DFT results

H interstitial near the Al2O3/4H-SiC(0001) interface, 2.4 Å from interface 2 on the amorphous Al2O3 side, C face (000-1) of 4H-SiC, q = +1: 1 O bonds, q = -1: 2 Al bonds by HSE06 (remark: one site in one model; the H stays a proton, with its electrons on the stack's own atoms) -> total spin magnetization in charge state 0 1 μ_B, distance from the H atom to its nearest bonded neighbor, O, in the 0 charge state 0.989 Å, IAO charge of the H atom, charge state 0 0.39 e, maximum Hirshfeld spin moment on a single atom (Al), charge state 0 0.26 μ_B
amorphous phase of In-Ga-Zn-O with 10:1:1 cation stoichiometry, O atom (bonded to 3 In; to 4 In without the defect; 3.29 Å from the defect) at an O vacancy (charge +2; the missing O was bonded to 2 In and 1 Zn; nearest metals In at 2.4 Å, Zn at 2.5 Å, In at 2.6 Å, In at 3.3 Å and In at 3.6 Å) by LAK on r²SCAN geometries (remark: such values missed their lab check; a learned potential made the glass; the structure isn't a minimum in HSE06; includes a lasting rearrangement of the glass) -> ¹⁷O quadrupole coupling C_Q (eQV_zz/h) 5.07 MHz
O vacancy near the amorphous SiO2/β-Ga2O3(010) interface, β-Ga2O3 side of interface 1, 5.3 Å deep, site bound to 3 Ga atoms by r2SCAN (remark: one site in one model; the same calculation in HSE06 missed its lab check) -> (+2/0) charge-state transition level above the valence-band edge of β-Ga2O3 1.98 eV
adsorbate-free Si(001)-(2x1), band of the antisymmetric Si-H stretch of SiH2 bonded to two Ge (one mode per cell) at the reacting site after the step SiH2(g) → SiH2* (at the two atoms of one dimer (bare Ge and bare Ge)), simulation cell of 2.4 nm² by r²SCAN+rVV10 (remark: not checked against measurements; the product may have lower forms) -> infrared intensity per cell for polarization perpendicular to the surface 0.0 km/mol
amorphous In-Ga-Zn oxide (In:Ga:Zn = 3:1:1), O atom (bonded to 1 In and 2 Ga; to 2 In and 2 Ga without the defect; 3.68 Å from the defect) at an O vacancy (charge 0; the missing O was bonded to 2 In and 2 Zn; nearest metals Zn at 1.4 Å, Zn at 1.5 Å, In at 2.4 Å, In at 2.6 Å and Zn at 3.6 Å) by HSE06 on r²SCAN geometries (remark: such values missed their lab check; a learned potential made the glass) -> ¹⁷O quadrupole coupling C_Q (eQV_zz/h) 4.86 MHz
SiO2(101) (α-cristobalite, 4.9 single silanols/nm²), band of the bend of OH bonded to Hf and Si (one mode per cell) at the reacting site before the step O-HfCl3* + H2 → O-HfHCl2* + HCl (earlier: HfCl4 binds at O-H and loses Cl as HCl), simulation cell of 1.6 nm² by r²SCAN+rVV10 (remark: such values missed their lab check in r2SCAN+rVV10) -> ω_harm 1136 cm^-1, harmonic frequency ω of the deuterated analog (D for H) 870 cm^-1
AlH2F(ads) on NiAl(100) with Al termination by detailed balance with unit sticking on optB88-vdW//rev-vdW-DF2 (remark: the same calculation in rev-vdW-DF2 missed its lab check on binding energies) -> desorption rate constant at 200 °C, log10(k/s⁻¹) -9.7, desorption rate constant at 300 °C, log10(k/s⁻¹) -5.1, desorption rate constant at 400 °C, log10(k/s⁻¹) -1.9
zinc-blende GaP in F-43m, P_{Ga} defect, total magnetic moment 1 μB for q = +1 and 0 μB for q = 0 by DD-r²SCAN (remark: one vibration describes it poorly; from an extrapolated curve; such barriers missed their lab check, and real ones can be far lower) -> classical hole-capture energy barrier from the crossing of the configuration-coordinate curves, initial charge 0 0.01 eV